formula & symmetry & case & method & result \\
\hline
K2Au2P2Se6 & C2/m & - & HSE06+SOC & undoped Seebeck coefficient (best conducting, 900 K) -529 μV/K; undoped Seebeck coefficient (second, 900 K) -671 μV/K; undoped Seebeck coefficient (third, 900 K) -338 μV/K \\
Zn$_{2}$SiTe$_{4}$ & I$\bar{4}$2m & n-type conduction & r2SCAN+SOC & Seebeck coefficient at 900 K (doping 1e+18 per cm³) -606 μV/K; Seebeck coefficient at 900 K (doping 1e+19 per cm³) -411 μV/K; Seebeck coefficient at 900 K (doping 1e+20 per cm³) -230 μV/K; Seebeck coefficient at 900 K (doping 1e+21 per cm³) -112 μV/K \\